Crystal  Functional  Remark  Migration barrier of the pair of substitutional Ta and a vacancy on Ru sites (along [1-100]) [eV]  Migration barrier of the pair of substitutional Ta and a vacancy on Ru sites (along [11-2-3]) [eV]
Ta diffusion along the symmetric tilt grain boundary of hcp Ru with boundary plane (11-22) and tilt axis [1-100]  DFT-PBEsol  the same calculation in r2SCAN missed its lab check  2.24  1.64